At the LAK on r2SCAN geometries level, Zn2SnO4 (P4122) with Ti at 6.25% of the Sn positions and a dopant density of 7.7×10^20 cm^-3 (periodic array of neutral dopants, at the undoped r2SCAN lattice, no spin-orbit coupling) (remark: not checked against measurements) shows a first moment of the lowest Ti d conduction-band level above the VBM of 3.65 eV, a lower edge of the lowest Ti d band in the conduction band relative to the VBM of 3.48 eV, an E_top of the lowest Ti d level in the CB above Ev of 3.78 eV, an occupation of the lowest Ti d level in the conduction band of 0.0 % and a Ti contribution to the lowest Ti d level in the conduction band of 77 %.